{"compound": "Cu2AgPSe4", "space_group": "I-42m", "system": "Mn_Cu, 1 in every 8 substituted", "method": "DFT-LDA", "total magnetic moment per cell [μ_B]": 4.074, "maximum site-projected spin moment [μ_B]": 3.940}
{"compound": "Cd2MnHgTe4", "space_group": "Pmm2", "system": "Bi substituting for Mn, 1 in 4", "method": "rMS-RPBEl", "remark": "doubtful: the moment doesn't fit the electron count, so bands are partly filled on this k-mesh", "total magnetic moment per cell [μ_B]": 4.804, "maximum site-projected spin moment [μ_B]": 4.348}
{"compound": "ZnMn4N3", "space_group": "P6_3/mmc", "system": "Cd_Zn, doped with 16.7% cadmium", "method": "HISS", "total magnetic moment per cell [μ_B]": 96.89, "maximum site-projected spin moment [μ_B]": 4.000}
{"compound": "manganese gallate (MnGa2O4)", "space_group": "I-4", "system": "neutral Va_O, 35-atom simulation cell", "method": "DFT (PBEsol)", "total magnetic moment per cell [μ_B]": 25, "maximum site-projected spin moment [μ_B]": 4.110}
{"compound": "CuI2O6", "space_group": "P21", "system": "N substituting for O (site 3 of 6), 1 in 24", "method": "DFT (PBEsol)", "total magnetic moment per cell [μ_B]": 3, "maximum site-projected spin moment [μ_B]": 0.599}
{"compound": "calcium pyrotantalate (Ca2Ta2O7)", "space_group": "Fd-3m", "system": "Gd_Ca, 1 in every 8 substituted", "method": "DFT (PBEsol)", "remark": "doubtful", "total magnetic moment per cell [μ_B]": 6.445, "maximum site-projected spin moment [μ_B]": 6.800}
{"compound": "Ga8P3As5", "space_group": "R3m", "system": "neutral As vacancy (site 1 of 5), 48-atom cell", "method": "HSE06 hybrid DFT", "remark": "doubtful", "total magnetic moment per cell [μ_B]": 1, "maximum site-projected spin moment [μ_B]": 0.126}
{"compound": "In7Te10", "space_group": "R32", "system": "Ni_In (site 1 of 3), 1 in every 14 substituted", "method": "r2SCAN+rVV10", "remark": "doubtful: the moment doesn't fit the electron count, so bands are partly filled on this k-mesh", "total magnetic moment per cell [μ_B]": 1.5, "maximum site-projected spin moment [μ_B]": 0.882}